Calculated properties

pristine am-Al2O3 surface, surface Al atom (bonded to 5 O; 2.4 Å below the adsorbate-free surface's top heavy atom) beside intact adsorbed AlCl3, surface coverage 0.90 nm⁻²
functional: r²SCAN ΔSCF on r²SCAN+rVV10 geometries
remark: its lab check passed, but had no case like this; one small patch, and a learned potential made the glass; partly dissociated, with a bond stretched by over 18%; a bond of the surface opens
Al 2p3/2 binding energy shift relative to the substrate peak: 0.46 eV
ΔBE_initial(Al 2p3/2) vs. substrate peak: 0.37 eV
ΔBE_final(Al 2p3/2) vs. substrate peak: 0.09 eV